{"compound": "LaAlSi2", "space_group": "P-3m1", "method": "HISS", "calculated Eg [eV]": 0.00}
{"compound": "La2Zn2PSbO2", "space_group": "P4mm", "system": "+3% uniaxial strain along [100]", "method": "r2SCAN", "remark": "doubtful: the gap is so narrow that the bands may be crossed or inverted", "calculated Eg [eV]": 0.10}
{"compound": "cubic Zr2MoAu", "space_group": "Fm-3m", "system": "+2% (001) biaxial strain", "method": "HSE06", "calculated Eg [eV]": 0.00}
{"compound": "orthorhombic ordered Mg0.5Cd0.5S", "space_group": "Pmmn", "method": "PBE0", "calculated Eg [eV]": 2.90}
{"compound": "monoclinic Sr2Li2HfSe5", "space_group": "C2/m", "system": "-0.5% (001) biaxial strain", "method": "r2SCAN", "calculated Eg [eV]": 1.04}
{"compound": "La2TiNbGe2", "space_group": "P-4m2", "method": "PBEsol", "calculated Eg [eV]": 0.00}
{"compound": "trigonal TaTi2N3", "space_group": "P31m", "method": "PBEsol+DMFT", "calculated Eg [eV]": 0.00}
{"compound": "PbZn2SeTe2", "space_group": "Cm", "system": "on the lattice of PbCd2SeTe2", "method": "MS2", "calculated Eg [eV]": 1.21}